First-principles data

compound & space group & system & theory & remark & result & measured \\
\hline
Sr2AlNbO6 & Fm-3m & Na substituting for Al, 1 in 4 & r2SCAN & - & a 7.902 Å; avg. dopant–NN distance (6 neighbors) 2.168 Å; ΔV$_{atom}$/V$_{atom}$ 4.475 % & - \\
monoclinic potassium nickel palladium telluride (K$_4$NiPdTe$_4$) & C2/m & - & HSE06 & - & electron effective mass 0.37 mₑ & - \\
tetragonal Ru$_2$La$_2$NaCs$_3$O$_{12}$ & P$\bar{4}$m2 & - & PBEsol & - & calculated energy band gap 0.00 eV & - \\
hexagonal Nb$_2$RuCo$_3$ intermetallic & P6$_3$/mmc & (10$\bar{1}$0)-oriented surface, 4.1 Å slab & PBEsol & - & density of states within about 0.2 eV of the Fermi energy 1.441 states/eV per atom; spin polarisation near the Fermi level 12.38 %; maximum local spin moment 0.558 Bohr magnetons & - \\
tetragonal barium hafnium oxide (Ba$_3$Hf$_2$O$_7$) & I4/mmm & substitutional vanadium impurity at the hafnium site, on 1 of 4 sublattice sites & PBEsol+U & - & maximum local spin moment 0.970 Bohr magnetons & - \\
CaAu2Al & Pnma & (100) surface, 11.2 Å film & PBEsol & - & density of states within about 0.2 eV of the Fermi energy 0.505 states/eV per atom & - \\
B2 IrYb & - & (110)-oriented surface, 13.9 Å slab & PBEsol & - & surface energy 1.54 J/m² & - \\
monoclinic strontium silver bismuth selenide (SrAgBiSe$_3$) & P2$_1$/m & $\mathrm{Sn_{Bi}}$ defect, on 1 of 4 sublattice sites & HISS & - & calculated widest gap in the density of states around E$_F$ 0.705 eV; calculated HOMO-LUMO energy gap ΔE$_{HL}$ 0.443 eV; total spin magnetic moment of the cell 1 Bohr magnetons; maximum local spin moment 0.209 Bohr magnetons & - \\
tetragonal Ti$_5$NiGa$_4$ intermetallic & P4/mmm & - & r²SCAN-L & - & density of states within about 0.2 eV of the Fermi energy 0.791 states/eV per atom & - \\
orthorhombic TaMoCo$_5$Al intermetallic & Amm2 & - & AM05 & - & density of states within about 0.4 eV of the Fermi energy 0.871 states/eV per atom & - \\
rhombohedral hafnium zirconium titanium nitride (HfZrTi$_2$N$_4$) & R$\bar{3}$m & $\mathrm{W_{Hf}}$ defect, on 1 of 4 sublattice sites & r2SCAN & - & substitution energy 3.65 eV & - \\
trigonal cesium scandium cadmium chloride (CsScCdCl$_6$) & P312 & (11$\bar{2}$0)-oriented surface, 6.7 Å slab & MS-PBEl & - & EA 3.40 eV & - \\
CuFeSb & R3m & - & PBEsol & - & density of states within about 0.2 eV of the Fermi energy 0.664 states/eV per atom; spin polarisation near the Fermi level -19.42 %; G$_{VRH}$ 41.52 GPa; aggregate Young's modulus Y (VRH) 110.6 GPa; elastic modulus C$_{11}$ 171.7 GPa; elastic modulus C$_{12}$ 97.15 GPa & - \\
ZnO & Pbca & - & vdW-DF2 & doubtful: it includes the strain energy of another functional's geometry & heat of formation -1.64 eV/atom & ZnO (hexagonal, P63mc): formation enthalpy = -348 kJ/mol (293 K) \\
NiAs-type BaO & P63/mmc & - & HSE06 & - & a 3.782 Å; length of lattice vector c 6.595 Å & - \\
In2Ga3Al3P8 & Pm & Si substituting for Al (site 2 of 3), 1 in 6 & r²SCAN+rVV10 & - & substitution energy 2.08 eV & - \\